Simulation summary

monoclinic TaW3S8 (Cm), two-dimensional structure, number of layers: 1; optB86b-vdW; near-Fermi-level density of states (DOS, window half-width ≈ 0.2 eV): 0.309 states/eV per atom